DFT results

r2SCAN+rVV10 predicts that CuBr2 (C2/m, No. 12) has a net magnetization of 0.00 μB/atom. DFT-r2SCAN predicts that Cs3TlF6 (R-3c) has a net magnetization of 0.00 μB/atom. DFT-r2SCAN gives TlAuS2 (P4bm) a net magnetization of 0.00 μB/atom. r2SCAN+rVV10 gives InBiTl2O4 (C2/c, No. 15) a net magnetization of 0.00 μB/atom. DFT-r2SCAN predicts that Li2Na2P2S6 (C2/m, No. 12) has a net magnetization of 0.00 μB/atom. DFT-r2SCAN gives Ga3Co2Y (P6/mmm, No. 191) a net magnetization of 0.00 μB/atom. r2SCAN+U gives MnCo2LiO4 (P-1, No. 2) a net magnetization of 1.25 μB/atom. DFT-r2SCAN predicts that Ni4CdNa3O8 (C2/m, No. 12) (remark: the magnetic order is undecided) has a net magnetization of 0.01 μB/atom.